Simulation summary

amino-functionalized HfO2(001) (monoclinic phase, μ-NH2 coverage 3.8/nm², μ-OH coverage 3.8/nm²), reaction N-H* + HfCl4 → N-HfCl3* + HCl, 1.06 nm² surface unit cell / ωB97M-V//r2SCAN+rVV10 (remark: not checked against measurements; the slab has a lower form) / reaction energy before product desorption, relative to the separated reactants -1.61 eV / ΔE, separated reactants → separated products -1.18 eV / gaseous product desorption energy 0.43 eV